First-principles data

## 1T-titanium diselenide, freestanding sheet, N = 2 layers
r2SCAN meta-GGA results
WF: 5.5 eV

## LiMg$_{2}$ (10$\bar{1}$0) surface (R32), 9.5 Å thin film
DFT (PBE) results
WF: 3.3 eV

## SnGeO4 (P21/c), (010) surface, 7.4 Å film
DFT (PBE) results
ionization energy: 7.3 eV

## corundum V2O3 (R-3c), (0001) surface, 9.5 Å film
PET-OMat-S (machine-learned potential) results
surface energy per unit area: 1.3 J/m^2